First-principles data

## trigonal Cd2MgS3 (P3m1, no. 156)
PBE0@PBE results
theoretical Eg (direct): 3.283 eV

## monoclinic TiSiO4 (titanium orthosilicate) (C2, no. 5), (001) plane strained biaxially by +1%
HSEsol results
theoretical Eg (direct): 5.413 eV

## Fe4GeSi3 (R3), +2% biaxial strain in the (0001) plane
PBE results
remark: doubtful: the gap is so narrow that the bands may be crossed or inverted
theoretical Eg (direct): 0.137 eV

## rhombohedral PbTe5Zn4 (R3m, no. 160)
r²SCAN+rVV10+SOC results
theoretical Eg (direct): 1.085 eV

## Cd3HgTe4 (Cm), +2% biaxial strain in the (100) plane
HSE06@PBE results
theoretical Eg (direct): 0.707 eV
experiment: Cd0.75Hg0.25Te (alloy, F-43m): optical gap 1.15 eV (film, electrodeposited as x = 0.72, annealed at 300 C with Hg loss, optical absorption)

## ScAlN2 (P4/mmm)
PW91 results
theoretical Eg (direct): 0.711 eV

## In2AlGaS6 (P1)
mBJ results
theoretical Eg (direct): 2.520 eV

## rhombohedral Pb2S4SeZn3 (R3m, no. 160)
HSE06 results
theoretical Eg (direct): 1.579 eV